First-principles data

Sc3Ni2Al in Fd-3m, #227 by r2SCAN meta-GGA => number of 3d electrons per scandium atom in filled states 1.9, Sc 3d-band center vs. EF (occupied states) -1.39 eV, number of 3d electrons per nickel atom in filled states 8.8, Ni 3d-band center vs. EF (occupied states) -2.03 eV, number of 3p electrons per aluminum atom in filled states 2.7, Al 3p-band center vs. EF (occupied states) -2.85 eV
MgPd6Al in P4/mmm, #123 by r2SCAN meta-GGA => real part of the dielectric constant at a wavelength of 633 nm -6.0, ε2 at 633 nm 23
Ba4AuIn2 in I4/mmm, #139 by r2SCAN meta-GGA => resistivity–mean free path product along the worst axis 72.4 ×10⁻¹⁶ Ω m², spin polarization of the current -1 %
C10H15ClN4O2S in P-1, #2 by r²SCAN+rVV10 => enthalpy of formation -0.2 eV atom⁻¹